First-principles data

Formula & System & Method & Remark & Result \\
\hline
α-cristobalite SiO2(101) surface with a single-silanol density of 4.9 nm⁻² & reaction O-AlMe2* + O → O-AlMe(CH2)* + OH (hydrogen abstraction by a radical; following O-H* + AlMe3 → O-AlMe2* + CH4; the grafted Al is bonded to one O and one OH of the surface), cell cross-section 1.63 nm² parallel to the surface & HSE06-D3(BJ)//r2SCAN+rVV10 & not checked against measurements & adsorption energy before reaction (negative if bound) -0.28 eV; reaction energy (from the separated reactants to the separated products) -0.14 eV; reaction energy (from the separated reactants to the adsorbed products, before desorption) -0.48 eV; desorption energy of the gaseous product 0.33 eV \\
fluorinated β-Ga2O3(010), with 11.6 F per nm² & ligand transfer F* + SiCl4 → Cl* + SiFCl3, which hands Cl to a top Ga atom (originally bonded to 3 F and 2 O; already with 2 Cl in place of as many F), 1.37 nm² cell & RPBE//r2SCAN+rVV10 & not checked against measurements; the surface is metastable, as it has a lower form & adsorption energy before reaction (negative if bound) 0.66 eV \\